DFT results

With r2SCAN, we obtain for ordered Sn0.4Si0.1Ge0.5 (Imm2, orthorhombic) ((010) plane strained biaxially by -3%) a density of states within about 0.2 eV of the Fermi level of 0.077 states/eV per atom, an energy relative to the unstrained cell of 18.55 meV/atom and a mean in-plane stress, positive in tension of -3.634 GPa.

Calculations on BaBiO6Pd (P312, trigonal) with HSE06 (remark: doubtful: the run may have ended in a false, metastable or unconverged electronic or spin state) yield a density of states within about 0.2 eV of the Fermi level of 0.627 states/eV per atom.

With rev-vdW-DF2, we obtain for Ca2CuSi (Amm2, orthorhombic) a density of states within about 0.2 eV of the Fermi level of 0.546 states/eV per atom and a mean Fermi velocity of 3.830 10⁵ m/s.

With vdW-DF3-opt2, we obtain for KCo2P2 (I4/mmm) a density of states within about 0.2 eV of the Fermi level of 0.476 states/eV per atom.

Calculations on B2NiPr (Amm2, orthorhombic) (fixed PrNiC2 cell) with HSE06 yield a density of states within about 0.2 eV of the Fermi level of 0.376 states/eV per atom, a spin polarisation near the Fermi level of 16.83 % and a largest spin moment on one atom of 1.993 μB.

With SCAN, we obtain for CoMo4Nb (Cmm2, orthorhombic) (+2.4% biaxial (001) strain at constant perpendicular cell length) a density of states within about 0.2 eV of the Fermi level of 0.761 states/eV per atom.

With optPBE-vdW, we obtain for CrMn2Ni (Fm-3m) (+3.6% biaxial strain in the (001) plane, other dimensions held) (remark: doubtful) a density of states within about 0.2 eV of the Fermi level of 1.230 states/eV per atom, a mean Fermi velocity of 2.221 10⁵ m/s, a spin polarisation near the Fermi level of -26.16 %, a largest spin moment on one atom of 2.973 μB, an energy relative to the unstrained cell of 22.11 meV/atom and a mean in-plane stress, positive in tension of 7.024 GPa.

Calculations on Mg2ZrCu4Ge (P4/mmm) with r2SCAN yield a density of states within about 0.2 eV of the Fermi level of 0.361 states/eV per atom.

Calculations on W2NbSb (P42/mmc) (on the lattice of Ta2NbSb) with optB88-vdW yield a density of states within about 0.2 eV of the Fermi level of 0.604 states/eV per atom.

Calculations on Sc4ZrC4 (I4/m) with r2SCAN yield a density of states within about 0.2 eV of the Fermi level of 0.661 states/eV per atom.

Calculations on Pd2W (Immm, orthorhombic) with optB88-vdW yield a density of states within about 0.2 eV of the Fermi level of 0.597 states/eV per atom and a mean Fermi velocity of 4.836 10⁵ m/s.

Calculations on AlCuW2 (Pmmm, orthorhombic) (fixed Ti2CuAl cell) with r2SCAN+SOC yield a density of states within about 0.2 eV of the Fermi level of 0.552 states/eV per atom and a mean Fermi velocity of 4.345 10⁵ m/s.